First-principles data

[r2SCAN] Ti6Sn2O(0001) slab (P-3m1), 4.7 Å slab: density of states within about 0.2 eV of the Fermi energy = 1.124 states/eV per atom
[r²SCAN+rVV10] Co2Pt6Ni(0 1 0) slab (Fmmm), 5.6 Å slab: work function = 5.34 eV
[r²SCAN+D3(BJ)-ATM+SOC] Hf3Zr2C4N (R-3m), neutral Hf vacancy (site 1 of 2), 30-atom cell (remark: doubtful: the cell's symmetry or starting geometry may have kept it from a lower structure): density of states within about 0.4 eV of the Fermi energy = 0.243 states/eV per atom
[LDA (VWN)] ScCu2Ga3 (P6/mmm): density of states within about 0.4 eV of the Fermi energy = 0.315 states/eV per atom
[HSE06+D3(BJ)] Hf2ZrSnS8 (C2/m), sheet, 1 layer thick: electron affinity = 5.37 eV
[HSE06] CaLa2Cu2Al7 (C2/m): density of states within about 0.4 eV of the Fermi energy = 0.346 states/eV per atom
[HSE06] In4GaTe3Se2(11-20) slab (R-3m), 6.3 Å slab: density of states within about 0.2 eV of the Fermi energy = 0.190 states/eV per atom
[HSE06] WNiSi, (001) film, ≈10-Å-thick layer, indices in the ordered crystal's lattice basis: calculated energy gap = 0.00 eV
[optB88-vdW] HfPd9Bi2 (P4/mmm), neutral Bi interstitial, 24-atom cell: density of states within about 0.4 eV of the Fermi energy = 0.357 states/eV per atom
[SG4] BaCuTeO6(11-20) slab (P312), 5.1 Å slab: density of states within about 0.2 eV of the Fermi energy = 1.187 states/eV per atom
[r²SCAN+rVV10] RhNi2Al3(1 0 1) slab (P4/mmm), 13.8 Å slab: surface energy = 2.64 J/m2
[r2SCAN] In4Al3GaN2As6 (Cm): mean shortest distance from Al to any other atom = 1.902 Å, mean shortest distance from Ga to any other atom = 2.006 Å
[HSEsol] Ca2ZrO4 (Pbam), (010) surface, 19.6 Å film: calculated smallest direct gap = 4.741 eV
[HSE06] D0a Cu3Al, Au_Al center, substitution level 1/8: substitution energy E_sub = 0.66 eV
[rVV10] Hf2PSe2 (R-3m), sheet, 1 layer: cleavage energy = 0.45 J/m2
[PBEsol+DMFT] Pd3Ag2Sb (P2/m): largest long-lived d-shell local moment in the paramagnetic state = 0.018 μ_B, highest instantaneous on-site magnetic moment of the d electrons = 0.653 μ_B, quasiparticle mass enhancement factor m*/mb = 1.022
[HSE06] HfSn2GeO8(0 1 0) slab (Immm), 10.0 Å slab: electron affinity = 5.42 eV
[optPBE-vdW] EuNiGe3 (I4mm), V_Ni× center, 25-atom cell, μi = μi(pure element) (remark: doubtful: it includes the strain energy of another functional's geometry): formation enthalpy = 1.17 eV
[HSE06] Al4B2N2AsP3 (P1): calculated energy gap = 1.02 eV
[r2SCAN] Ru3Co6Cu5 (P3m1), Ag_Ru center (site 2 of 3), 11.1% Ag substitution (remark: doubtful: the cells may be in different spin or electronic states, so their differences needn't come from the stated change): total magnetization of the cell = 36.2 μ_B
[PBEsol] Cd4OSe3 (Pmn2_1): calculated energy gap = 0.16 eV
[HSE06] ZrAuAl2 (P4/mmm), Pt_Au center, substitution level 1/8: substitution energy E_sub = -1.11 eV
[r2SCAN] Sc3GeN(1 0 1) slab (P4/mbm), 5.3 Å slab: work function = 2.87 eV
[HSE06] Zr4VCN4 (Cm), Hf_Zr center (site 4 of 4), substitution level 1/12: substitution energy E_sub = 0.15 eV
[AM05] In6NPSb4 (Pmm2): density of states within about 0.4 eV of the Fermi energy = 0.121 states/eV per atom
[PBEsol] Sc6SiSe5, (010) film, ~12 Å slab cut parallel to {110} of the cubic parent structure, with Fe occupying the outermost Sc sites: net spin moment = 0.49 μB per atom
[PBEsol] Ti5NbIr6(0 1 0) slab (Immm), 10.5 Å slab: work function = 4.57 eV
[HSE06] Mg3MoN4 (Pmn21), Ga substituting for Mg (site 1 of 2), 1 in 12 (remark: doubtful: it includes the strain energy of another functional's geometry): substitution energy E_sub = 2.65 eV
[HSE12s] Zr4Cd2O (P-1): density of states within about 0.4 eV of the Fermi energy = 0.643 states/eV per atom
[r2SCAN] BaSn3O4 (P-62c): formation energy = -1.86 eV per atom
[PET-OMAD-S (machine-learned potential)] Hf4RuZn3 (P4/mmm) (remark: without LO-TO splitting): ω_max(Γ) = 178 cm^-1
[PBEsol] TaVGe(0 1 0) slab (Pnma), 5.1 Å slab: work function = 4.15 eV